When S on N's site next to Zn on Al's site in wurtzite AlN in P63mc (in its lowest form at each charge) is calculated with DD-r2SCAN (remark: not checked against measurements), the lowest principal value of the elastic dipole (positive if it expands the crystal) (charge +1, Fermi level at the valence band top) is 17.9 eV, the middle principal value of the elastic dipole (positive if it expands the crystal) (charge +1, Fermi level at the valence band top) is 20.8 eV and the highest principal value of the elastic dipole (positive if it expands the crystal) (charge +1, Fermi level at the valence band top) is 24.1 eV.
When the complex formed by a Li substitutional on Zn and a N substitutional on O in wurtzite ZnO (global-minimum configuration found for each charge state) is calculated with HSE06 (remark: not checked against measurements), the lowest principal value of the elastic dipole (positive if it expands the crystal) (charge -1, Fermi level at the valence band top) is -1.1 eV, the middle principal value of the elastic dipole (positive if it expands the crystal) (charge -1, Fermi level at the valence band top) is -0.2 eV and the highest principal value of the elastic dipole (positive if it expands the crystal) (charge -1, Fermi level at the valence band top) is -0.2 eV.